With r²SCAN on HSE06 geometries, we obtain for F on O's site next to W on Hf's site in HfZrO4 [Pc] (polar orthorhombic phase, Hf and Zr in alternate (001) planes, charge 0, spin 3/2, on the O site with 2 Hf and 1 Zr at a mean 2.11 Å, about C1 symmetry, nucleus: O with 1 Hf at 2.04 Å and 2 Zr at 2.04 to 2.15 Å, 2.8 Å from the atom with the most spin) a ¹⁷O quadrupolar coupling constant CQ of -1.03 MHz and an atomic spin population (Voronoi partitioning) of 0.040 electrons.

With r²SCAN on HSE06 geometries, we obtain for Zr-site Rh (RhZr) in monoclinic zirconia [P21/c] (charge +1, spin 1, about C1 symmetry, nucleus: O with 1 Rh at 2.14 Å and 3 Zr at 2.17 to 2.45 Å, 2.14 Å from the atom with the most spin) a ¹⁷O quadrupolar coupling constant CQ of -4.25 MHz and an atomic spin population (Voronoi partitioning) of 0.033 electrons.

Calculations on a pair made of Ga-site Li and Ga-site Al (LiGa–AlGa) in monoclinic gallium oxide (charge +1, spin 3/2, on the Ga site with 4 O at a mean 1.84 Å and the Ga site with 6 O at a mean 2.00 Å, about C1 symmetry, nucleus: O with 3 Ga at 1.85 to 2.00 Å, 4.98 Å from the atom with the most spin) with r²SCAN on HSE06 geometries (remark: the ground state is unsure) yield a ¹⁷O quadrupolar coupling constant CQ of 2.51 MHz and an atomic spin population (Voronoi partitioning) of 0.172 electrons.

Calculations on a pair made of Hf-site Ti and Hf-site Si (TiHf–SiHf) in hafnium oxide [Pca21] (charge -3, spin 3/2, about C1 symmetry, nucleus: O with 1 Si at 1.70 Å and 2 Hf at 2.09 to 2.23 Å, 3.18 Å from the atom with the most spin) with PBEsol on HSE06 geometries (remark: a state with opposed spins is lower; the ground state is unsure; the electron may be partly the host's own; the sign means little, as η is near 1) yield a ¹⁷O quadrupolar coupling constant CQ of 3.28 MHz.

With r²SCAN on HSE06 geometries, we obtain for Y-site Zn (ZnY) in C-type yttrium oxide (charge +2, spin 3/2, on the Y site with 6 O at a mean 2.28 Å, about C3 symmetry, nucleus: O with 4 Y at 2.24 to 2.35 Å, 2.73 Å from the atom with the most spin, mean of 3 alike) (remark: a lower, rearranged state exists; the ground state is unsure) a ¹⁷O quadrupolar coupling constant CQ of -2.16 MHz and an atomic spin population (Voronoi partitioning) of 0.107 electrons.

Calculations on a pair made of Sn-site Zn and Sn-site Al (ZnSn–AlSn) in rutile tin dioxide (charge -2, spin 1/2, about Cs symmetry, nucleus: O with 1 Al at 2.01 Å and 1 Sn at 2.15 Å, with the most spin) with r²SCAN on HSE06 geometries yield a ¹⁷O quadrupolar coupling constant CQ of -12.9 MHz and an atomic spin population (Voronoi partitioning) of 0.848 electrons.

With hybrid DFT (HSE06), we obtain for a pair made of a H interstitial and Si-site Al (H_i–Al_Si) in zirconium silicate [I41/amd] (charge +1, spin 1/2, about C1 symmetry, nucleus: O with 1 Si at 1.63 Å and 2 Zr at 2.12 to 2.33 Å, 2.85 Å from the atom with the most spin) (remark: the sign means little, as η is near 1) a ¹⁷O quadrupolar coupling constant CQ of 2.85 MHz and an asymmetry parameter η of 0.96.

With DD-PBE0 on HSE06 geometries, we obtain for a pair made of an O vacancy and La-site Zr (VO–ZrLa) in A-type lanthanum oxide (charge 0, spin 1/2, on the O site with 4 La at a mean 2.39 Å, about Cs symmetry, nucleus: O with 1 Zr at 2.06 Å and 3 La at 2.37 to 2.46 Å, 2.06 Å from the atom with the most spin, mean of 2 alike) (remark: this charge is never the stable one; the sign means little, as η is near 1) a ¹⁷O quadrupolar coupling constant CQ of -0.68 MHz.

With r²SCAN on HSE06 geometries, we obtain for a pair made of a Mg vacancy and Mg-site B (VMg–BMg) in magnesium oxide [Fm-3m] (charge 0, spin 1/2, about Cs symmetry, nucleus: O with 6 Mg at 2.08 to 2.14 Å, 2.93 Å from the atom with the most spin, mean of 2 alike) (remark: HSE06, which gave the structure, may spread the hole too far) a ¹⁷O quadrupolar coupling constant CQ of -0.64 MHz and an atomic spin population (Voronoi partitioning) of 0.032 electrons.

With r²SCAN on HSE06 geometries, we obtain for Al on Ti's site next to interstitial H in rutile TiO2 [P42/mnm] (charge +1, spin 1/2, about C1 symmetry, nucleus: O with 2 Ti at 1.86 to 2.06 Å and 1 Al at 1.90 Å, 2.66 Å from the atom with the most spin) a ¹⁷O quadrupolar coupling constant CQ of -1.77 MHz and an atomic spin population (Voronoi partitioning) of 0.038 electrons.

Calculations on a pair made of Si-site Hf and Si-site As (HfSi–AsSi) in alpha-quartz silica [P3221] (charge 0, spin 1/2, about C1 symmetry, nucleus: O with 1 As at 1.72 Å and 1 Hf at 1.97 Å, 1.72 Å from the atom with the most spin) with r²SCAN on HSE06 geometries (remark: this charge is never the stable one) yield a ¹⁷O quadrupolar coupling constant CQ of -6.26 MHz and an atomic spin population (Voronoi partitioning) of 0.025 electrons.

With r²SCAN on HSE06 geometries, we obtain for Al-site Ir (IrAl) in alpha-alumina [R-3c] (charge +3, spin 3/2, about C3 symmetry, nucleus: O with 3 Al at 1.92 to 2.15 Å and 1 Ir at 1.94 Å, 1.94 Å from the atom with the most spin, mean of 3 alike) a ¹⁷O quadrupolar coupling constant CQ of -4.32 MHz and an atomic spin population (Voronoi partitioning) of 0.108 electrons.

Calculations on Hf-site Co (CoHf) in zircon-type hafnium silicate (charge -2, spin 3/2, about Cs symmetry, nucleus: O with 1 Si at 1.61 Å, 1 Co at 2.15 Å and 1 Hf at 2.16 Å, 2.15 Å from the atom with the most spin, mean of 2 alike) with r²SCAN on HSE06 geometries (remark: the sign means little, as η is near 1) yield a ¹⁷O quadrupolar coupling constant CQ of 2.66 MHz.

With r²SCAN on HSE06 geometries, we obtain for Ti-site Os (OsTi) in antiferrodistortive strontium titanate (charge +2, spin 1, about C1 symmetry, nucleus: O with 1 Os at 1.88 Å, 1 Ti at 2.12 Å and 2 Sr at 2.71 to 2.79 Å, 1.88 Å from the atom with the most spin, mean of 2 alike) (remark: some of the distortion may be the host's own; the sign means little, as η is near 1) a ¹⁷O quadrupolar coupling constant CQ of -2.72 MHz.

With r²SCAN on HSE06 geometries, we obtain for a pair made of O-site S and Zn-site Cu (SO–CuZn) in wurtzite zinc oxide [P63mc] (charge +2, spin 1/2, about C1 symmetry, nucleus: O with 4 Zn at 1.94 to 1.99 Å, 5.43 Å from the atom with the most spin) a ¹⁷O quadrupolar coupling constant CQ of -0.79 MHz and an atomic spin population (Voronoi partitioning) of 0.018 electrons.

With r²SCAN on HSE06 geometries, we obtain for Al on Ge's site next to Ga on Ge's site in rutile GeO2 [P42/mnm] (charge -1, spin 1/2, about Cs symmetry, nucleus: O with 3 Ge at 1.89 to 1.90 Å, 2.64 Å from the atom with the most spin, mean of 2 alike) a ¹⁷O quadrupolar coupling constant CQ of 7.31 MHz and an atomic spin population (Voronoi partitioning) of 0.030 electrons.